rhombohedral Mg3ZnTe4 (space group R-3m, rhombohedral); optB86b-vdW; cell volume per atom 26 A^3/atom
orthorhombic Sr2PdPtAg2Ge4 (space group C222, orthorhombic); DFT-HSE06; calculated band gap 0.0 eV